## C2TeY4 (R-3m, no. 166)
HSE06 results
density of states within about 0.2 eV of the Fermi level: 0.384 states/eV per atom

## Al3B2Fe5 (P4/mbm, no. 127), O_B, x_O = 25%
r²SCAN results
density of states within about 0.4 eV of the Fermi level: 0.523 states/eV per atom
spin polarisation near the Fermi level: -39.87 %
net spin moment of the cell: 17.03 μB
largest spin moment on one atom: 2.954 μB

## Na2BiSbTe4 (P2/m), neutral Te vacancy (next to 2 Bi, 3 Na and 1 Sb), 32-atom cell
DD-RSH-CAM results
calculated widest gap near the Fermi level: 1.005 eV
calculated gap between filled and empty levels: 1.005 eV

## HfN4NbTa2(11-20) (P3m1, no. 156), 7.5 Å thick film
HSE06 results
calculated band gap: 0.0 eV

## As4In2MgSn (I-42m, no. 121)
r²SCAN results
calculated widest gap near the Fermi level: 0.599 eV
calculated gap between filled and empty levels: 0.599 eV

## MoNbS3Se (P1, no. 1)
r2SCAN+D3(BJ) results
density of states within about 0.4 eV of the Fermi level: 0.460 states/eV per atom

## In2Ir2O7 (Fd-3m)
r²SCAN results
highest zone-centre vibration of the computed cell: 758.3 cm⁻¹
Poisson's ratio (Hill average): 0.310
longitudinal speed of sound in a polycrystal: 5.954 km/s
transverse speed of sound in a polycrystal: 3.127 km/s
elastic Debye temperature: 462.5 K

## LaLuNi2Sn (Cmmm, no. 65)
MS0 results
remark: doubtful: it includes the strain energy of another functional's geometry
formation energy: -0.5 eV/atom

## Cu3Ga8Pd2(010) (Cmmm, no. 65), 12.3 Å thick film
optPBE-vdW results
remark: doubtful
density of states within about 0.2 eV of the Fermi level: 0.284 states/eV per atom

## BiIn3S6 (P2_1/m, no. 11)
r²SCAN results
mean electron effective mass: 0.49 m_e

## BPt2Rh (Pmmn, no. 59), V_Pt[0], 32 atoms per supercell, pure elements as reference
r2SCAN+SOC results
remark: doubtful: it includes the strain energy of another functional's geometry
formation energy: 1.2 eV

## ZrPdAs (P31m), Nb substituting for Zr, 1 in 9
r2SCAN-L results
substitution energy: 1.5 eV

## CuPt7 (Fm-3m, no. 225), Rh_Pt (next to 12 Pt), sublattice concentration 1/28
GGA-PBEsol results
density of states within about 0.4 eV of the Fermi level: 1.171 states/eV per atom

## Al2B2GaN5 (Imm2, no. 44)
mTASK results
mean electron effective mass: 0.39 m_e

## B8 aluminum arsenide, S_As, x_S = 8.33%
N12 results
density of states within about 0.4 eV of the Fermi level: 0.141 states/eV per atom

## GeMgMn, film, in (100) orientation,, ca. 8 Å thick, outermost magnesium exchanged for indium
r²SCAN results
work function: 4.6 eV